Q: What does r2SCAN give for Ag3Cu3Sn2 (Pmm2, #25) (biaxially strained by +1% in the (001) plane)?
A: The longest distance from Sn to its first shell of neighbours is 3.056 Å and the strain normal to the (001) plane is -1.258 %.